Task: estimate the r2SCAN+U result for Co4CaBaO7 (space group P1, #1).
Answer: largest atomic magnetic moment 2.75 μ_B, μ_0M_s 0.00 T and energy of the lowest non-ferromagnetic order relative to the ferromagnetic state -79 meV per magnetic atom